First-principles data

## hexagonal AsCs in P$\bar{6}$2m
r²SCAN+rVV10 results
average Bader charge of Cs: 0.70 e
average Bader charge of As: -0.70 e

## orthorhombic FePt$_{3}$ in Cmmm
DFT (r2SCAN) results
average Bader charge of Fe: 0.90 e
average Bader charge of Pt: -0.30 e

## monoclinic Cu$_{5}$Na$_{8}$O$_{10}$ in Cm
DFT (r2SCAN) results
average Bader charge of Na: 0.86 e
average Bader charge of Cu: 1.06 e
average Bader charge of O: -1.22 e

## hexagonal Bi$_{2}$PdSn$_{6}$ in P$\bar{6}$2m
r²SCAN+rVV10 results
average Bader charge of Pd: -0.83 e
average Bader charge of Sn: 0.15 e
average Bader charge of Bi: -0.05 e

## orthorhombic LiNb$_{8}$O$_{14}$ in Pbam
DFT (r2SCAN) results
average Bader charge of Li: 0.96 e
average Bader charge of Nb: 2.08 e
average Bader charge of O: -1.25 e

## trigonal F$_{6}$HgK$_{2}$ in P$\bar{3}$m1
DFT (r2SCAN) results
average Bader charge of K: 0.91 e
average Bader charge of Hg: 1.78 e
average Bader charge of F: -0.60 e

## triclinic C$_{9}$H$_{10}$N$_{2}$S in P$\bar{1}$
r²SCAN+rVV10 results
average Bader charge of C: 0.21 e
average Bader charge of H: 0.06 e
average Bader charge of N: -1.29 e
average Bader charge of S: 0.04 e

## monoclinic GeK$_{2}$O$_{2}$S in C2/m
DFT (r2SCAN) results
average Bader charge of K: 0.85 e
average Bader charge of Ge: 2.07 e
average Bader charge of O: -1.33 e
average Bader charge of S: -1.11 e

## rhombohedral H$_{6}$InO$_{6}$Rb$_{3}$ in R$\bar{3}$c
DFT (r2SCAN) results
average Bader charge of Rb: 0.87 e
average Bader charge of In: 1.96 e
average Bader charge of O: -1.27 e
average Bader charge of H: 0.51 e

## monoclinic Au$_{5}$Ba$_{5}$Pd$_{2}$ in C2/m
DFT (r2SCAN) results
average Bader charge of Ba: 1.28 e
average Bader charge of Pd: -0.74 e
average Bader charge of Au: -0.98 e

## tetragonal AuMn$_{3}$Pd$_{2}$ in P4/mmm
DFT (r2SCAN) results
average Bader charge of Mn: 0.81 e
average Bader charge of Pd: -0.80 e
average Bader charge of Au: -0.82 e

## Sr2CaS3 in Immm
r²SCAN+rVV10 results
average Bader charge of Sr: 1.51 e
average Bader charge of Ca: 1.53 e
average Bader charge of S: -1.52 e

## hexagonal CrK$_{6}$P$_{4}$ in P6$_{3}$mc
r²SCAN+rVV10 results
average Bader charge of K: 0.75 e
average Bader charge of Cr: 0.95 e
average Bader charge of P: -1.36 e

## triclinic C$_{7}$H$_{9}$LiO$_{9}$S in P$\bar{1}$
r²SCAN+rVV10 results
average Bader charge of Li: 0.91 e
average Bader charge of H: 0.52 e
average Bader charge of C: 0.39 e
average Bader charge of O: -1.30 e
average Bader charge of S: 3.41 e

## Mg3CuAu6 in P21/m
DFT (r2SCAN) results
average Bader charge of Mg: 1.64 e
average Bader charge of Cu: 0.26 e
average Bader charge of Au: -0.86 e

## triclinic Mn$_{7}$O$_{48}$P$_{12}$Ti in P1
r²SCAN+U results
average Bader charge of Mn: 2.17 e
average Bader charge of Ti: 2.51 e
average Bader charge of P: 3.90 e
average Bader charge of O: -1.34 e

## Pt2Te4Cl in #166
r²SCAN+rVV10 results
average Bader charge of Pt: -0.50 e
average Bader charge of Te: 0.40 e
average Bader charge of Cl: -0.59 e

## rhombohedral Ag$_{3}$NiS$_{8}$Sb$_{3}$ in R$\bar{3}$m
DFT (r2SCAN) results
average Bader charge of Ag: 0.52 e
average Bader charge of Ni: 0.89 e
average Bader charge of Sb: 1.32 e
average Bader charge of S: -0.80 e

## MgPt5Te in P4/mmm
DFT (r2SCAN) results
average Bader charge of Mg: 1.67 e
average Bader charge of Pt: -0.46 e
average Bader charge of Te: 0.62 e

## tetragonal CoGeRh$_{4}$Zn$_{2}$ in P4/mmm
DFT (r2SCAN) results
average Bader charge of Co: 0.51 e
average Bader charge of Rh: -0.49 e
average Bader charge of Zn: 0.50 e
average Bader charge of Ge: 0.47 e

## orthorhombic ordered YbGe$_{0.75}$Si$_{0.25}$ in Pmm2
DFT (r2SCAN) results
average Bader charge of Yb: 1.31 e
average Bader charge of Ge: -1.33 e
average Bader charge of Si: -1.24 e

## orthorhombic GaPt$_{2}$ in Pmma
DFT (r2SCAN) results
average Bader charge of Pt: -0.48 e
average Bader charge of Ga: 0.95 e

## tetragonal CdGeHgSe$_{4}$ in I$\bar{4}$
r²SCAN+rVV10 results
average Bader charge of Hg: 0.41 e
average Bader charge of Cd: 0.77 e
average Bader charge of Ge: 1.01 e
average Bader charge of Se: -0.55 e

## tetragonal NdPtSi in I4$_{1}$md
DFT (r2SCAN) results
average Bader charge of Nd: 1.69 e
average Bader charge of Pt: -1.85 e
average Bader charge of Si: 0.16 e